amorphous Al2O3 at zero adsorbate coverage, ligand transfer O* + SO2Cl2 → O-SO2Cl* + Cl*, which hands Cl to a top Al atom (originally bonded to 3 O), surface area of 1.11 nm² per cell; RPBE//r²SCAN+rVV10 (remark: not checked against measurements; one patch of a glass that a learned potential made); pre-reaction adsorption energy, negative for a bound state: 0.19 eV; reaction energy from the separated reactants to the product: -1.63 eV; product energy relative to the isolated reactants, at the most favourable site found: -1.66 eV
CH3CH2CHC adsorbed on Pt(111); r²SCAN+rVV10//rev-vdW-DF2 (remark: the same calculation in rev-vdW-DF2 missed its lab check); reaction energy of formation from gaseous CH4 and gaseous H2: 2.59 eV
MgAl2O4 spinel [Fd-3m], interstitial H; r²SCAN with HSE06 band edges (remark: a lower state may be missing; such peaks were too low in GaN); PL band maximum ħω_max for radiative capture of a VBM hole in charge state -1: 3.21 eV
NiHf2P [P21/m], lattice parameters b < a < c; r²SCAN + Boltzmann transport with electron-phonon scattering (remark: this method missed its lab check on Hall coefficients for a constant mean free path; so anisotropic that a polycrystal's value can lie far from the mean); low-field ordinary Hall constant at 295 K, averaged over field directions (positive if hole-like): 3.28 ×10⁻¹⁰ m³/C; Hall mobility μ_H limited by electron-phonon scattering (T = 295 K, from orientationally averaged quantities): 8.7 cm²/Vs